DFT results

Formula; Symmetry; System; Functional; Remark; Result; experimental value
trigonal ordered Cd0.5Mg0.5Te; P3m1; -; r²SCAN; -; volume per atom 34.5 Å³/atom; -
trigonal InCuCo; P3m1; biaxially strained by -1% in the (0001) plane; MACE-MPA-0 (machine-learned potential); -; "total energy per atom referenced to zero strain 2.442 meV atom⁻¹; avg. in-plane stress (+ = tension) -2.763 GPa"; -
La2TiVO6; Fm-3m; -; r²SCAN; -; ΔHf -3.43 eV/atom; -
hexagonal PbGaTi6; P-6m2; under uniaxial strain of +2% in the [11-20] direction; PBE; doubtful; near-Fermi-level density of states (DOS, window half-width ≈ 0.2 eV) 0.932 states/eV per atom; -
cubic ZnCs4Cl6; Im-3m; under uniaxial strain of -1.5% in the [001] direction; PET-OMat-S (machine-learned potential); -; "total energy per atom referenced to zero strain 0.365 meV atom⁻¹; stress along the uniaxial loading direction (positive for tension) -0.178 GPa"; -
orthorhombic MnVZr; Imma; -; MACE-MPA-0 (machine-learned potential); without LO-TO splitting; highest-frequency Γ mode without LO–TO splitting 264 1/cm; -
CeMg; Pm-3m; +2.4% uniaxial strain along [001]; PBEsol; doubtful; near-Fermi-level density of states (DOS, window half-width ≈ 0.2 eV) 3.895 states/eV per atom; -
rocksalt silver bromide; -; -; PET-OMAD-S (machine-learned potential); -; "polycrystalline longitudinal elastic wave velocity vl 3.044 km/s; polycrystalline shear wave velocity 1.172 km/s; elastic-constant Debye temperature TD 139.4 K"; longitudinal speed of sound = 3.06 km/s (low temperature, LA phonon velocity near zone centre), Debye temperature = 144 K (298 K, calorimetric, fitted to room-temperature data)